Computed values

When the surface reaction CH3OH* → CH2OH* + H* on the (211) face of iridium at an initial methylcyclopentadienyl (MeCp) coverage of 1.6 nm⁻² (surface cell area 1.82 nm²) is calculated with harmonic transition-state theory on r2SCAN+rVV10//rev-vdW-DF2 (remark: the same calculation in rev-vdW-DF2 missed its lab check on clean surfaces' barriers; any barrier to entering the layer is left out), the log10 of the reaction probability per collision from the gas (300 °C, if the layer doesn't block it) is -0.1.
When a Ga vacancy near the interface of pseudomorphic Al0.5Ga0.5N on GaN(0001) (3.5 Å into the Al0.5Ga0.5N from interface 2, the N face, (000-1), of GaN against Al0.5Ga0.5N, at a site bonded to 4 N) is calculated with HSE (remark: one site in one model; one charge is only metastable; the defect moves or rebonds away from this site; this method missed its lab check), the transition level above valence band of GaN (+4/+3) is -0.12 eV, the transition level below conduction band of GaN (+4/+3) is 3.33 eV, the transition level above valence band of Al0.5Ga0.5N (+4/+3) is 0.29 eV and the transition level below conduction band of Al0.5Ga0.5N (+4/+3) is 3.85 eV.
We ran r2SCAN ΔSCF on a metal with a share of the trapped electrons at interstitial H (charge -1; with two electrons trapped on metals) in In-Ga-Zn oxide (amorphous, 5:1:3 metal atomic ratio) (remark: not checked against measurements; a learned potential made the glass; without the cell's charged background, about 0.2 eV higher per unit of positive charge; most sites may ionize in a larger cell; some sites aren't minima in HSE06; most sites include a lasting rearrangement of the glass; most sites are probably less stable than at charge +1) and found that its core-level In 3d binding-energy shift (relative to its element's mean in the defect-free film, mean over 32 sites where that is In) is -0.44 eV, its core-level In 3d binding-energy shift (relative to its element's mean in the defect-free film, lowest of 32 sites where that is In) is -0.93 eV, its core-level In 3d binding-energy shift (relative to its element's mean in the defect-free film, highest of 32 sites where that is In) is 0.08 eV, its core-level In 3d binding-energy shift (relative to its element's mean in the defect-free film, mean over the 8 sites where it's bonded to 3 O) is -0.38 eV, its core-level In 3d binding-energy shift (relative to its element's mean in the defect-free film, mean over the 17 sites where it's bonded to 4 O) is -0.49 eV and its core-level In 3d binding-energy shift (relative to its element's mean in the defect-free film, mean over the 7 sites where it's bonded to 5 O) is -0.39 eV.
When a gain peak (mostly the antisymmetric deformation of CH3 bonded to N) in the infrared difference spectrum (after less before, reacting groups only, field normal to the surface, 20 cm-1 line width) of the step N-H* + Hf(NMe2)4 → N-Hf(NMe2)3* + HNMe2 on amorphous Si3N4 slab bearing 4.3 NH2 and 4.3 NH per square nanometer of surface (cell area 1.2 nm²) is calculated with r2SCAN+rVV10 (remark: not checked against measurements; one small patch, and a learned potential made the glass; the product may have lower forms), the infrared intensity gained (per cell, as that of one line of the same height) is 7.5 km/mol.
We ran r2SCAN+rVV10//rev-vdW-DF2 on Al(CH3CH(CH2)CH3)3 adsorbed on Al-terminated θ-CuAl2(001) precovered with 5.5 I per nm² (surface cell area 1.83 nm²) (remark: the same calculation in rev-vdW-DF2 missed its lab check on clean surfaces; it may split as it lands; an adsorbed state may be short-lived; the search may have missed a lower arrangement of the layer; it binds differently on the clean surface) and found that its change in adsorption energy from the clean surface (positive if weaker) is 0.50 eV.
We ran a mean-field microkinetic model on r2SCAN+rVV10//rev-vdW-DF2 (worse than guessing on published processes) on thermal ALD of Rh on Rh(111) from Rh(MeCp)(chd), then O3, then H2 (doses: 10 Pa for 2 s then 100 Pa for 10 s then 100 Pa for 10 s, with 5 s purges, chd: 1,3-cyclohexadiene) (remark: this model missed its lab check; the model has no sink for the precursor's carbon, so any that stays limits growth; the slab's lower magnetic state isn't used) and found that its lowest temperature of the ALD window (scanned from 50 to 400 °C) is 125 °C.
When a free-standing (-111) slab of monoclinic (P21/c) Hf0.5Zr0.5O2 with 6 cation layers (Hf and Zr in alternate planes, with 2 H2O taken up on each face, doped with 1 Ge for Hf per 44 Å² cell, dopants in the outermost cation layer at the face with the higher vacuum level before doping) is calculated with r2SCAN on r2SCAN+rVV10 geometries (remark: not checked against measurements; includes a lasting rearrangement of the host), the solution energy (taking up rutile GeO2 and giving off monoclinic HfO2) is 0.466 eV per Ge.
We ran LAK on r2SCAN geometries on α-Ga2O3 (R-3c) with Sn on 1.56% of the Ga sites (6.5×10²⁰ cm⁻³) (periodic array of neutral dopants, at the undoped r2SCAN lattice, no spin-orbit coupling) (remark: the same calculation in HSE06 missed its lab check) and found that its Fermi level above the valence band edge is 4.648 eV, its optical effective mass of the electrons is 0.380 m_e and its unscreened plasma energy is 1.53 eV.
We ran r2SCAN+rVV10 on rev-vdW-DF2 geometries on an ordered monolayer of the aminosilane C15H35NOSi (O-H* + R-SiMe2(NMe2) → O-SiMe2R* + HNMe2, R = 11-hydroxyundecyl) on hydroxylated α-Al2O3(0001), with 15.3 bridging OH per nm² (remark: this kind of calculation missed its lab check) and found that its packing density with the lowest energy per molecule (out of 2.04, 2.56 and 3.41) is 2.04 molecules/nm².
When an O atom (bonded to 4 In at 2.08 to 2.31 Å) in amorphous indium zinc oxide with an atomic In:Zn ratio of 2:1 (non-defective cell, melt-quench realization 4) is calculated with LAK on r2SCAN geometries (remark: such values missed their lab check; a learned potential made the glass), the quadrupole coupling C_Q of ¹⁷O is -2.38 MHz.
When a Ta_Ga center in zinc blende GaP (F-43m, #216) (total magnetization (μB): 2 for q = 0, 1 for q = -1) is calculated with HSE (remark: the spin is unsure), the transition level above valence band (0/-1) is 2.19 eV and the transition level below conduction band (0/-1) is 0.07 eV.
We ran HSE on a Pd_Al center in wurtzite AlN (P6_3mc, #186) (charge +1, spin 1, about C3v symmetry, nucleus: N with 3 Al at 1.88 to 1.91 Å and 1 Pd at 2.04 Å, 2.04 Å from the atom with the most spin, mean of 3 alike) and found that its principal ¹⁴N hyperfine value (smallest in size) is 0.56 MHz, its principal ¹⁴N hyperfine value (middle in size) is 4.53 MHz, its principal ¹⁴N hyperfine value (largest in size) is 23.2 MHz and its core-polarization part of the isotropic ¹⁴N hyperfine coupling is -8.47 MHz.
We ran HSE on a Pt_i center in Aurivillius-phase SrBi2Ta2O9 (Cmc2_1, #36) (remark: this charge state isn't settled) and found that its distance from the Pt atom to its nearest neighbour, O (charge +5) is 1.91 Å, its distance from the Pt atom to its nearest neighbour, O (charge +4) is 1.99 Å and its distance from the Pt atom to its nearest neighbour, O (charge +2) is 1.98 Å.
We ran ωB97M-V//ωB97X-D3(BJ) on the gas-phase dissociation Mg(NH2)(NHtBu)⁺ → Mg(NHtBu)⁺ (rearranged) + NH2 (remark: not checked against measurements) and found that its dissociation energy at 0 K is 2.69 eV.
We ran rev-vdW-DF2 on C substituting for Si at the coincidence interface of Si-terminated CoSi2(111) with two sheets of graphene (one solute in every 1.10 nm², 3:7 surface cells coincident, 10.9° twist, graphene lattice strained by 0.1% and 0.1%) (remark: the same calculation in r2SCAN missed its lab check; an idealized interface, with no sites tried inside the graphene) and found that its Rice-Wang change in the work of separation per solute atom (negative if embrittling) (solute on the CoSi2 fracture surface) is 0.03 eV.
When a Pb_Ga center in Ga3AlP4 (P-43m, #215) (alloy with ordered site occupancies) is calculated with HSE (remark: this method missed its lab check on levels), the zero phonon line (hole capture at charge 0) is 1.70 eV, the relaxation energy (hole capture at charge 0) is 0.23 eV, the mean phonon energy (hole capture at charge 0) is 38 meV, the lower bound on the Huang Rhys factor (hole capture at charge 0) is 6.1, the classical barrier to nonradiative capture (hole capture at charge 0) is 2.32 eV and the emission peak if radiative (hole capture at charge 0) is 1.47 eV.
When the Al_Si–Te_Si center in diamond cubic Si (Fd-3m, #227) (charge 0, spin 1/2, about C3v symmetry, nucleus: Si with 4 Si at 2.36 Å, 4.26 Å from the atom with the most spin, mean of 3 alike) is calculated with PBEsol on HSE06 geometries (remark: the cell is far too small for this state), the net spin on the atom (in its Voronoi cell) is 0.003 electrons.
When an N vacancy decorated with 2 H atoms in the interfacial region of Si3N4 on the polar faces of GaN (a-Si3N4/GaN(000-1) N-face, interface 2, 1.4 Å into the a-Si3N4) is calculated with HISS (remark: one site in one model; not checked against measurements), the passivation reaction energy (negative if exothermic) exchanging atoms with H2 molecules (Fermi level at mid-gap of GaN) is -1.75 eV.
When C2H5(ad) on Ru(0001) precovered with the same species at an areal density of 4.9 nm⁻² (surface cell area 1.02 nm²) is calculated with rev-vdW-DF2 (remark: the layer has a lower arrangement that the search missed), the shortest bond from adsorbate C to surface Ru is 2.17 Å, the longest C-H bond length within the adsorbate is 1.12 Å and the C-C bond length within the adsorbate is 1.52 Å.
When the Sc_Hf–Si_Hf center in monoclinic HfO2 (P2_1/c, #14) (most favourable atomic arrangement for each defect charge) is calculated with DD-r2SCAN (remark: the supercell may bias an open shell's anisotropy; not checked against measurements), the lowest principal value of the elastic dipole (positive if it expands the crystal) (charge -2, Fermi level at the valence band top) is -1.1 eV, the middle principal value of the elastic dipole (positive if it expands the crystal) (charge -2, Fermi level at the valence band top) is 6.4 eV and the highest principal value of the elastic dipole (positive if it expands the crystal) (charge -2, Fermi level at the valence band top) is 13.9 eV.
When an O atom (bonded to 1 In and 2 Ga; 3.53 Å from the defect) at an O vacancy with one H 3.9 Å away (charge -1; as H on metal; the missing O was bonded to 2 In and 1 Ga; the metals nearest to the vacant site are In at 1.6 Å, In at 2.0 Å, In at 2.9 Å, In at 3.5 Å and Ga at 3.5 Å) in InGaZnO4 in a low-density amorphous state at 5.24 g/cm³ is calculated with LAK on r2SCAN geometries (remark: such values missed their lab check; a learned potential made the glass; metals trap two of the electrons, and in HSE06 such forms are almost never as stable as charge +1; the sign means little, as η is near 1), the quadrupole coupling C_Q of ¹⁷O is 4.41 MHz.
We ran r2SCAN on HSE06 geometries on the Ag_Zn–Vac_Zn center in wurtzite ZnO (P6_3mc, #186) (charge -2, spin 1/2, about Cs symmetry, nucleus: O with 4 Zn at 1.95 to 1.98 Å, 4.75 Å from the atom with the most spin, mean of 2 alike) and found that its quadrupole coupling eQVzz/h of ¹⁷O is 0.51 MHz and its net spin on the atom (in its Voronoi cell) is 0.009 electrons.
We ran GGA-PBEsol on Rh at the Σ9 (114)[1-10] symmetric tilt grain boundary in bcc Mo (one solute atom per 0.84 nm²) (remark: the same calculation in r2SCAN missed its lab check) and found that its segregation energy from a substitutional site in bulk Mo (negative if bound) (most stable site) is -1.27 eV.
We ran rev-vdW-DF2 on the dissociation of adsorbed Al(CH3CH(CH2)CH3)Cl into adsorbed AlCl and CH3CH(CH2)CH3 on Al-terminated NiAl(100) (remark: this method puts whole depositions too far uphill) and found that its reaction energy (each species adsorbed separately) is -0.52 eV.